Computed values

Ga4SbAs3 (space group Pm) | DFT-HSE06 | energy relative to the P63mc order: 5.962 meV/atom
VCrGaC (space group No. 164) | MACE-MPA-0 (machine-learned potential) | energy relative to the P63mc order: -8.027 meV/atom
ordered GaTe<sub>0.5</sub>S<sub>0.5</sub> (space group No. 156), P3m1 ordering, 17% unlike pairs | HSE06+D3 | energy relative to the P63mc order: -0.397 meV/atom
HfTiAsSb (space group No. 156), P3m1 ordering, 38% unlike pairs | HSE12 (remark: doubtful: it includes the strain energy of another functional's geometry) | energy relative to the P63mc order: -108.5 meV/atom
TaTiPtAl<sub>3</sub> (space group No. 187) | EAM (force field) (remark: doubtful: it relaxed to a cell whose proportions differ from the given one's by over 8%) | energy relative to the P63mc order: -9.396 meV/atom
SbSeBr (space group No. 156), P3m1 ordering, 38% unlike pairs | rSCAN (remark: doubtful: it includes the strain energy of another functional's geometry) | energy relative to the P63mc order: 3.128 meV/atom
Ga2TeSe (space group P-3m1), P-3m1 order with 17% unlike pairs | rev-vdW-DF2 | energy relative to the P63mc order: 0.125 meV/atom